Computed values

Task: estimate the rev-vdW-DF2 result for a parallel bilayer of Bi2SeTe2 sliding from AbCaB CaBcA to AbCaB AbCaB stacking (sites lettered from the bottom, anions in capitals) (remark: not checked against measurements; sensitive to the choice of valence shells).
Answer: interlayer binding energy (in AbCaB CaBcA stacking) 20.61 meV/Å², sliding barrier (out of AbCaB CaBcA stacking) 48.24 meV per unit cell, sliding barrier per area (out of AbCaB CaBcA stacking) 3.020 meV/Å², sliding barrier (out of AbCaB AbCaB stacking) 14.91 meV per unit cell and peak interlayer shear stress (out of AbCaB CaBcA stacking) 577 MPa

Task: estimate the r2SCAN+rVV10 result for monolayer PtSe2 on a polar monolayer of CuBiP2Se6 (√3×√3 on 1×1 cells, rotated by 30°, the polar layer strained to fit, the polar layer's dipole towards PtSe2, which lies on its side with the Cu) (remark: not checked against measurements).
Answer: E<sub>b</sub> 18.36 meV/Å^2, vertical separation between the closest atomic planes of neighboring layers 3.160 Å, out-of-plane electrostatic potential difference Δφ, vacuum above minus below 0.107 V and Δn<sub>e</sub> (polar layer → PtSe<sub>2</sub>) 6.25 ×10¹² cm⁻²

Q: What does optB86b-vdW give for 1L-BN on polar 1L-Al<sub>2</sub>Se<sub>3</sub> (α-In<sub>2</sub>Se<sub>3</sub> type) (√7×√7 on √3×√3 cells, rotated by 11°, the polar layer strained to fit, the polar layer's dipole away from BN, which lies on its sixfold side) (remark: not checked against measurements; sensitive to the choice of valence shells)?
A: The E<sub>b</sub> is 18.42 meV/Å^2 and the vertical separation between the closest atomic planes of neighboring layers is 3.450 Å.

Q: What does DFT (LDA) give for a parallel bilayer of CdI2-type ZnBr2 on GaSe sliding from AbbA BcA to AbbA CaB stacking (sites lettered from the bottom, anions in capitals, strained to a common lattice) (remark: not checked against measurements; the LDA lacks long-range dispersion)?
A: The interlayer binding energy (in AbbA BcA stacking) is 8.12 meV/Å².

Task: estimate the optB86b-vdW result for monolayer GaSe on a polar monolayer of α-In2Se3-type Ga2Se3 (1×1 on 1×1 cells, the polar layer strained to fit, the polar layer's dipole towards GaSe, which lies on its fourfold side) (remark: not checked against measurements; sensitive to the choice of valence shells).
Answer: E<sub>b</sub> 19.02 meV/Å^2 and vertical separation between the closest atomic planes of neighboring layers 3.180 Å

Q: What does DFT (LDA) give for monolayer MgBr<sub>2</sub> sliding on monolayer HfSe<sub>2</sub> from the antiparallel AbC AcB to the antiparallel AbC BaC configuration (sites lettered from the bottom, anions in capitals, strained to a common lattice) (remark: not checked against measurements; the LDA lacks long-range dispersion)?
A: The E<sub>b</sub> (AbC AcB stacking) is 9.00 meV/Å^2.

Q: What does optB86b-vdW give for a 4-layer stack of WS2 in AbA BcB CaC AcA stacking (sites lettered from the bottom, anions in capitals) (remark: not checked against measurements; this method probably binds layers somewhat too strongly)?
A: The areal binding energy per interlayer interface is 25.16 meV/Å^2.

Task: estimate the DFT (LDA) result for ZrSSe over ZrSe<sub>2</sub> (S, Zr and Se planes from the bottom up) under AbC AbC-to-AbC BcA sliding (sites lettered from the bottom, anions in capitals, strained to a common lattice) (remark: not checked against measurements; rough, as the gap is nearly or fully closed; the LDA lacks long-range dispersion).
Answer: E<sub>b</sub> in AbC AbC stacking 13.60 meV/Å^2

Task: estimate the optB86b-vdW result for a stack of α-In2Se3 (fourfold side up), α-In2Se3 (fourfold side down) and α-In2Se3 (fourfold side down) (bottom to top) in AcBbA CaAbC BcCaB stacking (sites lettered from the bottom, anions in capitals) (remark: not checked against measurements; rough, as the gap is nearly or fully closed; sensitive to the choice of valence shells).
Answer: areal binding energy per interlayer interface 19.26 meV/Å^2

Q: What does r2SCAN+rVV10 give for SnSSe over PtSe<sub>2</sub> (S, Sn and Se planes from the bottom up) under AbC AcB-to-AbC BaC sliding (sites lettered from the bottom, anions in capitals, strained to a common lattice) (remark: not checked against measurements)?
A: The E<sub>b</sub> (AbC BaC stacking) is 17.34 meV/Å^2, the interlayer sliding energy barrier E<sub>b</sub> from AbC BaC stacking order is 23.29 meV per unit cell, the sliding barrier per area out of AbC BaC stacking is 1.954 meV/Å^2, the interlayer sliding energy barrier E<sub>b</sub> from AbC AcB stacking order is 12.45 meV per unit cell and the ideal interlayer shear strength for sliding from AbC BaC stacking is 406 MPa.

Task: estimate the rev-vdW-DF2 result for 1L-ZrS<sub>2</sub> on polar 1L-Al<sub>2</sub>Se<sub>3</sub> (α-In<sub>2</sub>Se<sub>3</sub> type) (1×1 on 1×1 cells, the polar layer strained to fit, the polar layer's dipole towards ZrS2, which lies on its fourfold side) (remark: not checked against measurements; rough, as the gap is nearly or fully closed; sensitive to the choice of valence shells).
Answer: E<sub>b</sub> 20.49 meV/Å^2 and vertical separation between the closest atomic planes of neighboring layers 3.030 Å

Task: estimate the rev-vdW-DF2 result for a stack of α-In2Se3-type Ga2Se3 (fourfold side down), α-In2Se3-type Ga2Se3 (fourfold side up) and α-In2Se3-type Ga2Se3 (fourfold side down) (bottom to top) in AbBcA BaCcB CaAbC stacking (sites lettered from the bottom, anions in capitals) (remark: not checked against measurements; sensitive to the choice of valence shells).
Answer: areal binding energy per interlayer interface 16.70 meV/Å^2